First-principles data

| formula | symmetry | case | method | remark | average phonon-defect scattering rate at 2 THz due to force-constant changes only [ns⁻¹] | average phonon-defect scattering rate at 3 THz due to force-constant changes only [ns⁻¹] | average phonon-defect scattering rate at 4 THz due to force-constant changes only [ns⁻¹] | average phonon-defect scattering rate at 6 THz due to force-constant changes only [ns⁻¹] | average phonon-defect scattering rate at 8 THz due to force-constant changes only [ns⁻¹] | average phonon-defect scattering rate at 12 THz due to force-constant changes only [ns⁻¹] |
|---|---|---|---|---|---|---|---|---|---|---|
| 4H-SiC | P63mc, No. 186 | gadolinium on the silicon site (Gd_Si), 1×10²⁰ cm⁻³ defects of charge -1 on quasi-cubic Si sites of the 4H lattice, ignoring scattering by free carriers | r²SCAN + T-matrix and Boltzmann transport | this method missed its lab check on dopants that give free carriers; the defect's scattering is probably a little low | 0.61 | 3.8 | 21 | 350 | 130 | 54 |